Simulation summary

When P21/c ZrO2 co-doped with 12.5% La and 6.25% Si on the cation sublattice, charge-compensated by vacancies on 3.12% of O sites (zero stress, one Zr26La4Si2O62 special quasirandom structure (SQS)) is calculated with HSE06 hybrid DFT (remark: not checked against measurements), the shortest edge length of the pseudo-cubic unit cell is 5.228 angstrom, the bpc (apc ≤ bpc ≤ cpc) is 5.266 angstrom and the longest pseudocubic lattice constant is 5.368 angstrom.